DFT results

## MoOF₄* → MoF₄* + O* on Mo(110) precovered with 7.1 CH₃/nm², slab area 1.12 × 10⁻¹⁴ cm² per cell
r2SCAN+rVV10//rev-vdW-DF2 results
remark: the same calculation in rev-vdW-DF2 missed its lab check on clean surfaces' barriers; the layer rearranges into a higher form than its reference, and a lower one may exist; any barrier to entering the layer is left out
transition-state level on the energy profile, with the gas-phase reactant as zero: -2.10 eV

## reaction HI* → H* + I* on Ir(111) precovered with 1.9 (MeCp) per nm², slab area 1.61 × 10⁻¹⁴ cm² per cell
RPBE//rev-vdW-DF2 results
remark: any barrier to entering the layer is left out; the saddle is mainly another motion than the bond's breaking
transition-state level on the energy profile, with the gas-phase reactant as zero: 0.56 eV

## reaction HI* → H* + I* on Ru(0001) precovered with 1.9 (Cp) per nm², slab area 1.59 × 10⁻¹⁴ cm² per cell
r2SCAN+rVV10//rev-vdW-DF2 results
remark: the same calculation in rev-vdW-DF2 missed its lab check on clean surfaces' barriers; any barrier to entering the layer is left out
transition-state level on the energy profile, with the gas-phase reactant as zero: -0.60 eV

## the reaction Rh(MeCp)(chd)* → Rh(MeCp)* + chd* on Rh(211) precovered with 1.7 (MeCp) per nm², 1.78 nm² cell, chd: 1,3-cyclohexadiene
RPBE//rev-vdW-DF2 results
remark: the layer has a lower arrangement that the search missed; DFT didn't follow the whole path
transition-state level on the energy profile, with the gas-phase reactant as zero: 2.69 eV